Q: What does DD-RSH-CAM give for a Mn_Si center in zircon-type HfSiO4 (remark: this method missed its lab check on levels)?
A: The PL band width W(300 K) for hole capture by the -2 state is 0.89 eV.

Q: What does DD-RSH-CAM give for Er incorporated on the B sublattice in zinc-blende boron phosphide (remark: not converged with the cell's size)?
A: The emission bandwidth at 300 K for electron capture by a center of charge +1 is 0.24 eV.

Task: estimate the HSE06 result for a Fe_Zr center in ordered Hf0.5Zr0.5O2 in P-1, triclinic (an ordered alloy) (remark: this method missed its lab check on levels).
Answer: PL band width W(300 K) for hole capture by the -2 state 0.66 eV

Q: What does DD-RSH-CAM give for a vanadium-for-aluminum substitution in monoclinic ordered Ga0.125Al0.875N in Cm, monoclinic (an ordered alloy, on the 4b site with 4 N neighbours at a mean 1.89 Å) (remark: this method missed its lab check on levels)?
A: The emission bandwidth at 300 K for electron capture by a center of charge +1 is 0.71 eV.

Task: estimate the DD-RSH-CAM result for Ag on Zn's site in MgZn3Se4 in P-43m (an ordered alloy) (remark: this method missed its lab check on levels).
Answer: emission bandwidth at 300 K for electron capture by a center of charge 0 0.28 eV

Task: estimate the DD-RSH-CAM result for a Fe dopant on a Dy site in Dy2O3 in Ia-3, No. 206 (substitutional site 8a, coordination number 6 with O ligands, mean bond length at the site 2.28 Å) (remark: this method missed its lab check on levels).
Answer: PL band width W(300 K) for hole capture by the -1 state 0.73 eV

Task: estimate the DD-RSH-CAM result for a Nb_Mg center in MgAl2O4 spinel in Fd-3m, cubic.
Answer: PL band width W(300 K) for hole capture by the +1 state 0.87 eV

Q: What does DD-RSH-CAM give for a Pb_In center in tetragonal ordered In0.5Al0.5P in P-4m2, tetragonal (remark: this method missed its lab check on levels)?
A: The PL band width W(300 K) for hole capture by the 0 state is 0.29 eV.